DFT results

Task: estimate the DFT (r2SCAN) result for F in dilute solid solution in Ta$_{2}$HfC$_{2}$ (#71).
Answer: enthalpy of solution of F substituting for C -1.04 eV, ΔH$_{sol}$(F on C site) at saturation 3.90 eV and change in supercell volume on replacing one carbon atom with fluorine 0.5 Å³

Q: What does DFT-PBEsol give for F in dilute solid solution in AlZr$_{4}$C$_{3}$ (#194)?
A: The enthalpy of solution of F substituting for C is -3.63 eV, the ΔH$_{sol}$(F on C site) at saturation is 0.96 eV and the change in supercell volume on replacing one carbon atom with fluorine is -0.9 Å³.

Task: estimate the DFT (r2SCAN) result for F in dilute solid solution in MoTiC$_{2}$ (#166).
Answer: enthalpy of solution of F substituting for C -3.91 eV, ΔH$_{sol}$(F on C site) at saturation 0.38 eV and change in supercell volume on replacing one carbon atom with fluorine 6.6 Å³

Q: What does DFT (r2SCAN) give for a dilute F solute in Hf5Al2C3 (R-3m)?
A: The enthalpy of solution of F substituting for C is -2.88 eV, the ΔH$_{sol}$(F on C site) at saturation is 2.12 eV and the change in supercell volume on replacing one carbon atom with fluorine is -0.9 Å³.

Q: What does DFT-PBEsol give for a dilute F solute in Ti2NbC2 (C2/c)?
A: The enthalpy of solution of F substituting for C is -2.83 eV, the ΔH$_{sol}$(F on C site) at saturation is 1.65 eV and the change in supercell volume on replacing one carbon atom with fluorine is 0.5 Å³.

Task: estimate the DFT (r2SCAN) result for F in dilute solid solution in Nb$_{2}$TiC$_{3}$ (#12).
Answer: enthalpy of solution of F substituting for C -3.10 eV, ΔH$_{sol}$(F on C site) at saturation 1.09 eV and change in supercell volume on replacing one carbon atom with fluorine 4.6 Å³

Task: estimate the DFT-PBEsol result for F in dilute solid solution in V$_{2}$TiC$_{2}$ (#71).
Answer: enthalpy of solution of F substituting for C -1.66 eV, ΔH$_{sol}$(F on C site) at saturation 2.75 eV and change in supercell volume on replacing one carbon atom with fluorine 0.5 Å³